Simulation summary

compound; symmetry; system; functional; lowest ω_opt(Γ) (< 0 if imaginary) [cm^-1]
CdBr2; -; 2D sheet; DFT-PBEsol; 74.53
Fe3Na3GeO8; P2/m; -; SevenNet-l3i5 (machine-learned potential); 118.7
ordered Ta0.4Nb0.6P; Immm; -; MACE-MPA-0 (machine-learned potential); -85.61
θ-TaN; -; -; PET-MAD-S 1.6 (machine-learned potential); 497.0
Zn3MgS2Te2; P3m1; -; PBE+D3(BJ); 27.37
GaInPAs; P3m1; at 4 GPa; optB88-vdW; 49.55
half-Heusler TiNiSn; F-43m; -; DFT (LDA); 232.3
GeSi3; R3m; +2.4% biaxial strain in the (0001) plane, other dimensions held; Tersoff (force field); 140.6